Calculated properties

Crystal & Space group & System & Theory & Density of states within about 0.2 eV of the Fermi energy [states/eV per atom] \\
\hline
BNi$_{2}$(101) & No. 140 & film 8.0 angstroms in thickness & vdW-DF2 & 0.602 \\
GaSc(110) & No. 221 & film 14.2 angstroms in thickness & GGA-PBE & 0.682 \\